| Compound | Symmetry | System | Functional | Remark | Result |
|---|---|---|---|---|---|
| Fe₂Ga₃PtU₃ | P3 | Fe-site Cu (next to 6 Ga and 3 U), 1 in 6 | GGA-PBEsol | doubtful | electronic density of states near the Fermi level (within about 0.4 eV) 1.593 states/eV per atom; spin polarisation in the vicinity of the Fermi level 42.78 %; net magnetic moment of the simulation cell (spin only) 10.14 μ_B; largest atomic spin magnetic moment 1.285 μ_B |
| CrMn₃Te₈ | R-3m | two-dimensional (2D) nanosheet, 1 layer | rVV10 | - | average nearest-neighbor distance ⟨d_NN⟩ 2.701 Å; distance between the outermost atomic planes 3.210 Å; unit-cell parameter a 7.565 Å |